Relaxed structures from a DFT study of interstitial Fe inside the layer in free-standing monolayer InSe

They can include metastable forms and reference structures, such as a clean host or a free molecule. Learned potentials proposed many of the starting structures, and made any amorphous part.

A slab (FeIn72Se72, net moment 2 μB), relaxed in HSE06:
145
Lattice="24.2335 0 0 -12.1167 20.9868 0 0 0 21" pbc="T T F"
Se -0.014 2.385 7.795
Se 4.055 2.385 7.795
Se -8.039 16.285 7.795
Se 12.081 16.286 7.795
Se -6.005 19.809 7.795
Se 10.045 19.808 7.795
Se 8.079 2.333 7.879
Se 12.12 2.335 7.867
Se 16.154 2.335 7.867
Se 20.195 2.333 7.879
Se -2.028 5.846 7.857
Se 2.02 5.832 7.872
Se 6.069 5.846 7.857
Se 10.101 5.832 7.867
Se 14.137 5.831 7.869
Se 18.173 5.832 7.867
Se -4.038 9.329 7.862
Se 0.002 9.332 7.857
Se 4.039 9.332 7.857
Se 8.079 9.329 7.862
Se 12.118 9.326 7.867
Se 16.156 9.326 7.867
Se -6.049 12.81 7.857
Se -2.015 12.825 7.857
Se 2.021 12.826 7.859
Se 6.056 12.825 7.857
Se 10.09 12.81 7.857
Se 14.137 12.826 7.88
Se -4.037 16.324 7.872
Se 0.004 16.322 7.857
Se 4.037 16.322 7.857
Se 8.078 16.323 7.871
Se -10.098 19.823 7.869
Se -2 19.823 7.857
Se 2.02 19.822 7.862
Se 6.041 19.823 7.857
In 12.124 0.002 9.12
In 16.15 0.002 9.119
In 4.192 0.089 9.057
In 24.082 0.088 9.057
In -2.015 3.515 9.114
In 2.02 3.479 9.095
In 6.056 3.515 9.115
In 10.103 3.502 9.123
In 14.137 3.5 9.123
In 18.171 3.502 9.122
In -4.042 7.002 9.119
In -0.005 7.002 9.112
In 4.046 7.002 9.112
In 8.083 7.002 9.12
In 12.119 6.996 9.123
In 16.156 6.996 9.123
In -6.055 10.488 9.12
In -2.018 10.495 9.114
In 2.021 10.495 9.113
In 6.058 10.495 9.114
In 10.096 10.488 9.12
In 14.137 10.488 9.123
In -8.061 13.987 9.115
In -4.036 13.984 9.112
In 0.002 13.992 9.113
In 4.039 13.992 9.113
In 8.077 13.984 9.112
In 12.102 13.988 9.114
In 14.138 17.314 9.058
In -6.074 17.5 9.095
In -2.011 17.493 9.112
In 2.021 17.489 9.114
In 6.052 17.493 9.112
In 10.115 17.499 9.095
In -4.026 20.977 9.114
In 8.066 20.977 9.114
Fe -10.094 19.821 10.208
In 4.242 0.117 11.842
In 24.034 0.117 11.841
In 14.137 17.256 11.842
In 12.122 0.002 11.918
In 16.153 0.002 11.918
In -2.005 3.509 11.917
In 2.021 3.485 11.898
In 6.046 3.508 11.918
In 10.1 3.5 11.921
In 14.137 3.499 11.923
In 18.175 3.5 11.92
In -4.041 6.999 11.918
In -0.004 7.002 11.909
In 4.045 7.002 11.91
In 8.082 6.999 11.918
In 12.118 6.996 11.923
In 16.156 6.996 11.923
In -6.057 10.49 11.918
In -2.018 10.495 11.914
In 2.02 10.495 11.912
In 6.059 10.495 11.914
In 10.098 10.491 11.918
In 14.137 10.493 11.921
In -8.062 13.999 11.918
In -4.036 13.985 11.91
In 0.002 13.992 11.912
In 4.04 13.992 11.912
In 8.077 13.985 11.91
In 12.103 13.999 11.917
In -6.07 17.497 11.898
In -2.011 17.492 11.91
In 2.02 17.489 11.914
In 6.052 17.492 11.909
In 10.11 17.497 11.898
In -4.036 20.972 11.917
In 8.077 20.972 11.917
Se -10.096 19.822 12.745
Se 2.02 5.826 13.143
Se -4.042 16.326 13.143
Se 8.083 16.327 13.143
Se 8.07 2.328 13.155
Se 12.117 2.333 13.176
Se 16.157 2.332 13.175
Se 20.205 2.328 13.155
Se 0.012 2.36 13.203
Se 4.029 2.361 13.205
Se -2.021 5.84 13.172
Se 6.062 5.84 13.172
Se 10.098 5.83 13.176
Se 14.137 5.831 13.177
Se 18.177 5.83 13.175
Se -4.036 9.33 13.172
Se 0.002 9.33 13.168
Se 4.039 9.33 13.168
Se 8.077 9.33 13.172
Se 12.118 9.329 13.176
Se 16.157 9.329 13.176
Se -6.051 12.82 13.172
Se -2.016 12.826 13.168
Se 2.021 12.826 13.166
Se 6.057 12.826 13.168
Se 10.092 12.82 13.172
Se 14.137 12.837 13.155
Se -8.047 16.32 13.205
Se 0.002 16.322 13.168
Se 4.039 16.322 13.168
Se 12.088 16.32 13.205
Se -6.038 19.798 13.204
Se -2.009 19.819 13.172
Se 2.021 19.819 13.172
Se 6.051 19.819 13.172
Se 10.08 19.799 13.204

A slab (FeIn72Se72, charge -1, net moment 1 μB), relaxed in HSE06:
145
Lattice="24.2335 0 0 -12.1167 20.9868 0 0 0 21" pbc="T T F"
Se 10.096 19.836 7.409
Se 4.05 2.334 7.836
Se 8.081 2.331 7.846
Se 12.115 2.331 7.846
Se 16.146 2.334 7.836
Se -2.019 5.817 7.845
Se 2.02 5.826 7.846
Se 6.06 5.832 7.847
Se 10.098 5.831 7.846
Se 14.135 5.831 7.847
Se 18.175 5.826 7.847
Se -4.039 9.322 7.848
Se 0 9.322 7.848
Se 4.04 9.329 7.847
Se 8.078 9.329 7.847
Se 12.117 9.329 7.847
Se 16.154 9.329 7.847
Se -6.06 12.823 7.847
Se -2.019 12.822 7.847
Se 2.021 12.824 7.847
Se 6.064 12.832 7.847
Se 10.097 12.821 7.835
Se 14.13 12.832 7.848
Se -8.082 16.323 7.843
Se -4.04 16.321 7.848
Se 0.001 16.321 7.848
Se 4.043 16.323 7.843
Se -10.079 19.819 7.845
Se -6.059 19.819 7.849
Se -2.019 19.818 7.845
Se 2.02 19.82 7.849
Se 6.042 19.82 7.846
Se 0.013 2.321 7.87
Se 20.182 2.322 7.87
Se 8.098 16.333 7.875
Se 12.097 16.333 7.875
In 10.098 17.679 9.002
In 8.176 20.898 8.96
In 12.019 20.897 8.959
In 4.044 0.011 9.101
In 16.15 0.011 9.101
In 2.037 3.494 9.102
In 6.063 3.499 9.099
In 10.098 3.499 9.1
In 14.133 3.499 9.099
In 18.159 3.494 9.102
In 22.215 3.483 9.104
In -4.036 6.987 9.099
In -0.003 6.987 9.099
In 4.038 6.996 9.099
In 8.079 6.998 9.1
In 12.116 6.998 9.1
In 16.157 6.996 9.099
In -6.058 10.491 9.1
In -2.019 10.49 9.1
In 2.019 10.491 9.1
In 6.059 10.5 9.099
In 10.098 10.497 9.099
In 14.135 10.5 9.099
In -8.081 13.994 9.099
In -4.04 13.989 9.1
In 0.001 13.989 9.1
In 4.042 13.994 9.099
In 8.091 13.992 9.102
In 12.103 13.993 9.102
In -6.064 17.485 9.099
In -2.019 17.486 9.1
In 2.026 17.485 9.099
In 6.066 17.489 9.104
In 14.129 17.49 9.104
In -4.038 20.985 9.099
In -0.001 20.985 9.099
Fe 10.099 19.89 10.5
In 4.044 0.011 11.899
In 16.15 0.011 11.899
In 2.037 3.494 11.898
In 6.063 3.499 11.901
In 10.098 3.499 11.901
In 14.133 3.499 11.901
In 18.159 3.494 11.898
In 22.215 3.483 11.897
In -4.036 6.987 11.901
In -0.002 6.987 11.901
In 4.038 6.996 11.901
In 8.079 6.998 11.901
In 12.116 6.998 11.901
In 16.157 6.996 11.901
In -6.058 10.492 11.901
In -2.019 10.49 11.901
In 2.019 10.491 11.901
In 6.059 10.5 11.901
In 10.098 10.497 11.901
In 14.135 10.5 11.901
In -8.08 13.994 11.901
In -4.04 13.989 11.901
In 0.001 13.989 11.901
In 4.042 13.994 11.901
In 8.091 13.992 11.899
In 12.103 13.993 11.899
In -6.064 17.485 11.901
In -2.019 17.486 11.901
In 2.026 17.485 11.901
In 6.066 17.489 11.897
In 14.129 17.49 11.897
In -4.038 20.985 11.901
In -0.001 20.985 11.901
In 10.097 17.678 11.998
In 8.176 20.897 12.04
In 12.02 20.896 12.042
Se 0.013 2.322 13.131
Se 20.182 2.322 13.131
Se 8.098 16.333 13.125
Se 12.097 16.334 13.125
Se 4.05 2.335 13.164
Se 8.081 2.331 13.154
Se 12.115 2.331 13.154
Se 16.145 2.334 13.164
Se -2.019 5.817 13.156
Se 2.02 5.826 13.154
Se 6.06 5.831 13.153
Se 10.098 5.831 13.155
Se 14.135 5.831 13.154
Se 18.175 5.826 13.154
Se -4.039 9.322 13.153
Se 0 9.322 13.153
Se 4.04 9.329 13.153
Se 8.078 9.329 13.153
Se 12.117 9.329 13.154
Se 16.154 9.329 13.154
Se -6.06 12.824 13.153
Se -2.019 12.822 13.154
Se 2.021 12.823 13.153
Se 6.064 12.832 13.154
Se 10.097 12.821 13.166
Se 14.131 12.833 13.153
Se -8.082 16.323 13.157
Se -4.04 16.321 13.153
Se 0.001 16.322 13.153
Se 4.043 16.323 13.158
Se -10.079 19.819 13.156
Se -6.058 19.82 13.152
Se -2.019 19.818 13.155
Se 2.02 19.82 13.152
Se 6.041 19.82 13.154
Se 10.096 19.836 13.591

A slab (FeIn72Se72, charge +2, net moment 4 μB), relaxed in rev-vdW-DF2:
145
Lattice="24.2958 0 0 -12.1479 21.0408 0 0 0 21" pbc="T T F"
Se 8.113 2.346 7.808
Se 12.156 2.34 7.797
Se 16.194 2.338 7.797
Se 20.236 2.341 7.801
Se -0.011 2.377 7.815
Se 4.071 2.406 7.769
Se 2.024 5.849 7.808
Se 14.175 5.846 7.797
Se 18.221 5.848 7.799
Se -2.03 5.864 7.789
Se 6.085 5.875 7.791
Se 10.129 5.851 7.797
Se 12.147 9.348 7.797
Se 16.199 9.349 7.799
Se -4.047 9.353 7.797
Se 0.001 9.354 7.8
Se 4.047 9.355 7.799
Se 8.097 9.357 7.796
Se -6.06 12.843 7.789
Se 10.107 12.844 7.793
Se 14.17 12.847 7.802
Se -2.023 12.858 7.8
Se 2.023 12.857 7.798
Se 6.067 12.856 7.799
Se -8.07 16.334 7.815
Se 12.098 16.329 7.779
Se -4.046 16.363 7.808
Se 0.002 16.361 7.799
Se 4.044 16.361 7.799
Se 8.086 16.358 7.806
Se 10.069 19.847 7.783
Se -6.005 19.858 7.772
Se -1.993 19.867 7.79
Se 2.029 19.868 7.796
Se 6.055 19.866 7.793
Se -10.081 19.892 8.128
In 8.183 0.016 9.092
In 12.173 0.009 9.094
In 16.182 0.008 9.094
In 20.176 0.016 9.094
In 24.07 0.103 9.074
In 4.344 0.173 9.083
In 2.037 3.541 9.101
In 10.154 3.525 9.094
In 14.175 3.515 9.093
In 18.198 3.52 9.094
In 6.129 3.572 9.092
In 22.214 3.562 9.096
In -0.01 7.031 9.095
In 4.058 7.033 9.095
In 8.12 7.031 9.094
In 12.156 7.012 9.093
In 16.194 7.011 9.094
In 20.233 7.025 9.094
In -2.024 10.521 9.094
In 2.023 10.526 9.095
In 6.072 10.52 9.094
In 10.122 10.502 9.094
In 14.172 10.493 9.094
In 18.225 10.502 9.094
In 16.217 13.948 9.096
In -4.04 14.01 9.095
In 0.004 14.024 9.094
In 4.042 14.023 9.094
In 8.083 14.008 9.095
In 12.126 13.958 9.093
In 14.147 17.28 9.074
In -6.039 17.528 9.101
In -2.004 17.532 9.094
In 2.023 17.533 9.094
In 6.05 17.531 9.095
In 10.084 17.511 9.101
Fe -10.111 19.876 10.505
In 8.183 0.016 11.906
In 12.173 0.01 11.903
In 16.181 0.008 11.903
In 20.176 0.016 11.906
In 24.07 0.103 11.929
In 4.343 0.172 11.917
In 2.037 3.541 11.9
In 10.154 3.525 11.903
In 14.175 3.515 11.903
In 18.198 3.52 11.904
In 6.129 3.572 11.906
In 22.214 3.562 11.904
In -0.01 7.031 11.903
In 4.058 7.033 11.903
In 8.12 7.031 11.903
In 12.156 7.012 11.903
In 16.193 7.011 11.903
In 20.233 7.025 11.904
In -2.024 10.521 11.903
In 2.023 10.526 11.902
In 6.072 10.52 11.903
In 10.122 10.502 11.903
In 14.172 10.492 11.904
In 18.225 10.502 11.904
In 16.217 13.948 11.904
In -4.04 14.01 11.903
In 0.004 14.024 11.902
In 4.042 14.023 11.902
In 8.083 14.008 11.903
In 12.126 13.958 11.906
In 14.147 17.28 11.929
In -6.039 17.528 11.9
In -2.004 17.532 11.903
In 2.023 17.533 11.903
In 6.049 17.531 11.903
In 10.084 17.511 11.902
Se -10.081 19.892 12.879
Se 8.113 2.347 13.19
Se 12.156 2.34 13.2
Se 16.194 2.338 13.2
Se 20.235 2.342 13.197
Se -0.011 2.379 13.186
Se 4.072 2.406 13.231
Se 14.175 5.846 13.199
Se 18.22 5.848 13.199
Se -2.03 5.865 13.209
Se 2.024 5.851 13.191
Se 6.085 5.875 13.207
Se 10.129 5.851 13.2
Se 12.147 9.348 13.2
Se 16.199 9.348 13.199
Se -4.046 9.353 13.2
Se 0.001 9.354 13.198
Se 4.047 9.356 13.198
Se 8.097 9.357 13.201
Se -6.059 12.842 13.209
Se 10.107 12.843 13.205
Se 14.17 12.846 13.197
Se -2.022 12.858 13.197
Se 2.023 12.857 13.199
Se 6.066 12.856 13.198
Se -8.069 16.333 13.186
Se 12.097 16.327 13.223
Se -4.045 16.363 13.191
Se 0.002 16.361 13.198
Se 4.043 16.36 13.198
Se 8.085 16.357 13.194
Se 10.068 19.847 13.219
Se -6.005 19.859 13.227
Se -1.993 19.867 13.207
Se 2.029 19.868 13.201
Se 6.053 19.865 13.205

A slab (FeIn72Se72, charge +1, net moment 3 μB), relaxed in rev-vdW-DF2:
145
Lattice="24.2958 0 0 -12.1479 21.0408 0 0 0 21" pbc="T T F"
Se -0.038 2.422 7.743
Se 10.034 19.864 7.746
Se 8.102 2.334 7.814
Se 12.146 2.338 7.804
Se 16.184 2.342 7.802
Se 4.056 2.356 7.799
Se 20.224 2.351 7.815
Se 2.024 5.836 7.821
Se 10.122 5.846 7.804
Se 14.167 5.848 7.804
Se -2.039 5.874 7.798
Se 6.079 5.855 7.797
Se 18.212 5.854 7.802
Se -4.047 9.356 7.801
Se 0.005 9.351 7.803
Se 4.051 9.35 7.804
Se 8.098 9.352 7.804
Se 12.146 9.351 7.804
Se 16.197 9.353 7.804
Se -6.054 12.841 7.797
Se 10.117 12.849 7.797
Se -2.012 12.852 7.804
Se 2.032 12.855 7.804
Se 6.076 12.858 7.804
Se 14.178 12.856 7.814
Se -8.046 16.325 7.772
Se 12.136 16.35 7.798
Se -4.032 16.355 7.815
Se 0.011 16.358 7.804
Se 4.053 16.361 7.804
Se 8.107 16.37 7.821
Se -6.017 19.847 7.775
Se -2.001 19.864 7.798
Se 2.021 19.868 7.801
Se 6.042 19.871 7.798
Se -10.084 19.848 8.075
In 24.054 0.143 8.999
In 12.158 0.004 9.098
In 16.173 0.009 9.098
In 20.177 0.014 9.095
In 4.234 0.068 9.1
In 2.016 3.501 9.097
In 6.096 3.535 9.096
In 10.133 3.514 9.098
In 14.163 3.514 9.097
In 18.188 3.526 9.098
In 22.225 3.561 9.095
In -0.005 7.024 9.098
In 4.058 7.02 9.097
In 8.105 7.019 9.097
In 12.146 7.015 9.097
In 16.186 7.018 9.097
In 20.227 7.031 9.098
In -2.02 10.517 9.097
In 2.029 10.521 9.097
In 6.075 10.52 9.097
In 10.122 10.512 9.097
In 14.171 10.508 9.098
In 18.224 10.509 9.098
In -8.069 13.988 9.095
In -4.034 14.01 9.098
In 0.01 14.022 9.098
In 4.052 14.024 9.097
In 8.098 14.017 9.097
In 12.135 13.993 9.095
In 14.209 17.335 9.099
In -6.051 17.52 9.097
In -2.002 17.53 9.098
In 2.03 17.532 9.097
In 6.064 17.534 9.098
In 10.126 17.544 9.097
In -4.003 21.035 9.095
Fe -10.512 20.085 10.496
In 12.158 0.004 11.905
In 16.173 0.009 11.905
In 20.178 0.014 11.907
In 4.234 0.067 11.899
In 2.016 3.501 11.902
In 6.096 3.535 11.905
In 10.132 3.514 11.905
In 14.163 3.515 11.905
In 18.188 3.526 11.904
In 22.226 3.56 11.907
In -0.005 7.024 11.903
In 4.058 7.02 11.903
In 8.105 7.019 11.905
In 12.146 7.015 11.905
In 16.185 7.018 11.905
In 20.226 7.031 11.904
In -2.02 10.517 11.905
In 2.029 10.521 11.904
In 6.075 10.52 11.905
In 10.122 10.512 11.905
In 14.171 10.508 11.905
In 18.224 10.509 11.905
In -8.07 13.988 11.907
In -4.034 14.01 11.905
In 0.01 14.022 11.905
In 4.052 14.024 11.904
In 8.098 14.017 11.903
In 12.135 13.994 11.905
In 14.209 17.335 11.9
In -6.05 17.52 11.904
In -2.002 17.53 11.905
In 2.03 17.532 11.905
In 6.064 17.534 11.903
In 10.125 17.545 11.902
In -4.003 21.035 11.907
In 24.053 0.143 11.997
Se -10.087 19.85 12.919
Se 8.101 2.335 13.188
Se 12.146 2.338 13.199
Se 16.184 2.342 13.2
Se 4.054 2.355 13.2
Se 20.224 2.351 13.186
Se 2.025 5.836 13.179
Se 10.122 5.846 13.198
Se 14.167 5.848 13.199
Se -2.039 5.873 13.203
Se 6.079 5.854 13.204
Se 18.212 5.854 13.2
Se 4.051 9.35 13.197
Se -4.047 9.356 13.202
Se 0.006 9.351 13.198
Se 8.098 9.352 13.198
Se 12.146 9.351 13.199
Se 16.196 9.353 13.199
Se -6.055 12.841 13.205
Se 10.117 12.849 13.204
Se -2.012 12.852 13.198
Se 2.032 12.855 13.198
Se 6.077 12.858 13.197
Se 14.177 12.857 13.188
Se -8.047 16.326 13.228
Se -4.033 16.356 13.187
Se 0.012 16.358 13.199
Se 4.054 16.361 13.198
Se 8.108 16.37 13.179
Se 12.136 16.351 13.201
Se -6.018 19.847 13.226
Se -2.001 19.864 13.205
Se 2.022 19.868 13.201
Se 6.043 19.871 13.203
Se -0.037 2.421 13.257
Se 10.035 19.864 13.254

A slab (FeIn72Se72, net moment 2 μB), relaxed in rev-vdW-DF2:
145
Lattice="24.2958 0 0 -12.1479 21.0408 0 0 0 21" pbc="T T F"
Se 10.123 19.892 7.413
Se 0.013 2.319 7.843
Se 4.06 2.339 7.804
Se 8.101 2.337 7.816
Se 12.146 2.336 7.815
Se 16.187 2.339 7.802
Se 20.234 2.318 7.844
Se -2.024 5.828 7.811
Se 2.025 5.838 7.815
Se 6.075 5.846 7.817
Se 10.123 5.846 7.814
Se 14.171 5.845 7.815
Se 18.222 5.837 7.813
Se -4.049 9.344 7.816
Se 0 9.344 7.817
Se 4.052 9.353 7.817
Se 8.098 9.354 7.816
Se 12.147 9.354 7.815
Se 16.195 9.353 7.814
Se -6.076 12.857 7.816
Se -2.024 12.855 7.816
Se 2.027 12.856 7.818
Se 6.081 12.868 7.818
Se 10.123 12.855 7.801
Se 14.165 12.868 7.816
Se -8.104 16.365 7.81
Se -4.051 16.364 7.818
Se 0.002 16.364 7.818
Se 4.054 16.365 7.811
Se 8.123 16.381 7.848
Se 12.123 16.382 7.848
Se -10.112 19.871 7.815
Se -6.077 19.871 7.82
Se -2.025 19.869 7.816
Se 2.028 19.871 7.82
Se 6.063 19.871 7.816
In 10.123 17.724 9.019
In 8.19 20.951 8.986
In 12.058 20.952 8.984
In 4.052 0.012 9.107
In 8.099 -0.002 9.105
In 12.147 -0.002 9.105
In 16.195 0.012 9.107
In 2.044 3.501 9.107
In 6.078 3.508 9.105
In 10.123 3.508 9.105
In 14.169 3.507 9.103
In 18.202 3.501 9.106
In 22.271 3.491 9.107
In -0.003 7.003 9.103
In 4.049 7.014 9.105
In 8.1 7.016 9.105
In 12.147 7.016 9.103
In 16.198 7.014 9.102
In 20.25 7.003 9.102
In -6.074 10.517 9.103
In -2.025 10.516 9.104
In 2.024 10.518 9.105
In 6.076 10.528 9.105
In 10.123 10.525 9.103
In 14.171 10.528 9.102
In -8.102 14.03 9.103
In -4.05 14.024 9.105
In 0.001 14.024 9.106
In 4.052 14.031 9.105
In 8.115 14.029 9.108
In 12.131 14.029 9.107
In -6.081 17.529 9.105
In -2.025 17.531 9.106
In 2.032 17.529 9.106
In 6.078 17.534 9.11
In 14.168 17.534 9.109
Fe 10.126 19.946 10.512
In 4.053 0.012 11.91
In 8.1 -0.002 11.912
In 12.147 -0.002 11.912
In 16.193 0.012 11.91
In 2.045 3.502 11.907
In 6.078 3.508 11.912
In 10.123 3.508 11.911
In 14.169 3.507 11.911
In 18.202 3.501 11.906
In 22.271 3.491 11.904
In -0.003 7.003 11.911
In 4.049 7.014 11.912
In 8.099 7.016 11.911
In 12.147 7.016 11.909
In 16.198 7.014 11.909
In 20.25 7.003 11.909
In -6.074 10.517 11.909
In -2.025 10.516 11.911
In 2.024 10.517 11.912
In 6.076 10.528 11.912
In 10.123 10.525 11.911
In 14.171 10.528 11.91
In -8.102 14.03 11.911
In -4.05 14.024 11.911
In 0 14.024 11.912
In 4.052 14.03 11.913
In 8.114 14.029 11.909
In 12.132 14.029 11.908
In -6.081 17.529 11.912
In -2.025 17.531 11.912
In 2.031 17.529 11.913
In 6.077 17.533 11.907
In 14.168 17.533 11.906
In 10.122 17.719 11.989
In 8.182 20.952 12.024
In 12.066 20.954 12.026
Se 0.013 2.32 13.169
Se 4.059 2.34 13.212
Se 8.101 2.337 13.201
Se 12.146 2.337 13.2
Se 16.187 2.34 13.212
Se 20.234 2.318 13.168
Se -2.025 5.827 13.201
Se 2.025 5.838 13.2
Se 6.075 5.846 13.2
Se 10.124 5.846 13.2
Se 14.172 5.846 13.198
Se 18.221 5.838 13.198
Se -4.05 9.343 13.197
Se -0.001 9.343 13.198
Se 4.052 9.352 13.2
Se 8.099 9.354 13.199
Se 12.148 9.354 13.198
Se 16.195 9.352 13.198
Se -6.077 12.856 13.198
Se -2.025 12.854 13.201
Se 2.027 12.856 13.2
Se 6.082 12.868 13.199
Se 10.123 12.855 13.214
Se 14.165 12.867 13.197
Se -8.104 16.365 13.205
Se -4.052 16.363 13.199
Se 0.002 16.363 13.2
Se 4.054 16.365 13.207
Se 8.123 16.381 13.168
Se 12.122 16.381 13.166
Se -10.11 19.87 13.201
Se -6.077 19.871 13.197
Se -2.025 19.87 13.202
Se 2.027 19.871 13.197
Se 6.061 19.871 13.201
Se 10.123 19.894 13.587

A slab (FeIn72Se72, charge -1, net moment 3 μB), relaxed in r2SCAN+rVV10:
145
Lattice="24.0428 0 0 -12.0214 20.8217 0 0 0 21" pbc="T T F"
Se -9.85 19.588 7.587
Se -5.922 19.639 7.725
Se 4.039 2.311 7.762
Se 8.045 2.323 7.764
Se 12.045 2.317 7.8
Se -1.995 5.801 7.754
Se 2.01 5.801 7.795
Se 6.023 5.801 7.787
Se 10.034 5.798 7.795
Se 14.042 5.782 7.826
Se -3.999 9.232 7.837
Se 0.011 9.247 7.826
Se 4.02 9.263 7.806
Se 8.026 9.273 7.806
Se 12.026 9.264 7.812
Se 16.032 9.252 7.819
Se -5.991 12.7 7.797
Se -1.988 12.71 7.809
Se 2.016 12.725 7.815
Se 6.02 12.735 7.824
Se 10.02 12.749 7.828
Se 14.024 12.724 7.803
Se -7.98 16.157 7.784
Se -3.973 16.171 7.782
Se 0.025 16.186 7.814
Se 12.027 16.209 7.828
Se -1.956 19.655 7.777
Se 2.041 19.665 7.849
Se 6.047 19.669 7.845
Se 0.015 2.277 7.869
Se 16.046 2.295 7.871
Se 20.041 2.305 7.935
Se 18.045 5.779 7.854
Se 4.033 16.206 7.87
Se 8.006 16.218 7.869
Se 10.1 19.698 7.983
In 8.054 0.001 9.032
In 2.027 3.463 9.046
In 6.029 3.469 9.04
In -5.981 17.347 9.039
In -9.968 17.382 9.033
In -7.948 20.781 8.997
In 12.04 0.004 9.079
In -1.966 3.491 9.149
In 10.033 3.476 9.059
In 14.035 3.466 9.104
In -3.959 6.906 9.108
In -0.017 6.912 9.079
In 4.01 6.941 9.072
In 12.033 6.948 9.083
In 16.042 6.945 9.107
In 8.024 6.951 9.066
In -6.001 10.401 9.094
In -1.994 10.401 9.093
In 2.014 10.408 9.087
In 6.018 10.418 9.087
In 10.026 10.431 9.087
In 14.03 10.42 9.088
In -7.996 13.859 9.071
In -3.996 13.869 9.075
In 0.009 13.874 9.089
In 4.015 13.878 9.106
In 8.015 13.901 9.115
In 12.037 13.903 9.096
In -1.988 17.349 9.066
In 2.011 17.35 9.115
In 10.033 17.359 9.148
In 4.063 20.795 9.141
In 18.034 3.476 9.158
In 6.024 17.399 9.161
In -11.66 20.715 9.16
In 20.07 0.019 9.268
In 22.512 0.682 11.158
In 3.94 0.044 11.797
In 8 0.008 11.813
Fe 1.001 0.163 11.834
In 2.053 3.443 11.823
In 6.044 3.49 11.823
In 10.022 3.481 11.842
In 8.023 6.96 11.85
In -10.034 17.448 11.831
In -6.027 17.373 11.822
In 11.971 0.006 11.859
In -2.035 3.548 11.943
In 14.009 3.472 11.886
In 17.991 3.488 11.935
In -3.982 6.924 11.904
In -0.015 6.91 11.875
In 4.001 6.931 11.856
In 12.025 6.954 11.867
In 16.028 6.959 11.889
In -6.013 10.414 11.876
In -2.004 10.404 11.876
In 2.002 10.397 11.869
In 6.008 10.408 11.872
In 10.023 10.438 11.872
In 14.021 10.435 11.872
In -8.014 13.882 11.85
In -4.016 13.882 11.86
In -0.011 13.869 11.874
In 3.987 13.851 11.887
In 7.997 13.895 11.898
In 12.022 13.931 11.879
In 1.968 17.339 11.898
In -2.023 17.351 11.852
In 9.973 17.405 11.924
In 3.933 20.79 11.934
In 5.96 17.349 11.959
In 7.659 20.722 12.063
Se 0.083 2.196 13.058
Se 4.078 2.342 13.117
Se 8.029 2.316 13.105
Se 11.997 2.317 13.145
Se 2.008 5.763 13.126
Se 6.027 5.797 13.118
Se 10.018 5.792 13.127
Se 0.002 9.24 13.138
Se 4.008 9.242 13.142
Se 8.024 9.265 13.14
Se 12.021 9.267 13.144
Se -6.014 12.729 13.142
Se -2.018 12.721 13.146
Se 14.023 12.746 13.143
Se -8.024 16.201 13.077
Se -4.031 16.203 13.115
Se 12.035 16.245 13.133
Se -6.029 19.697 13.058
Se -2.046 19.664 13.124
Se 15.979 2.304 13.186
Se 19.964 2.332 13.21
Se 14.018 5.794 13.153
Se 18.022 5.821 13.183
Se -4.011 9.259 13.151
Se 16.018 9.277 13.156
Se 1.98 12.7 13.158
Se 5.998 12.707 13.164
Se 10.024 12.745 13.152
Se 3.946 16.144 13.179
Se -0.043 16.178 13.151
Se 7.98 16.18 13.198
Se 1.9 19.651 13.173
Se 9.863 19.694 13.16
Se -1.993 5.842 13.273
Se -9.867 19.59 13.328
Se 5.735 19.555 13.413
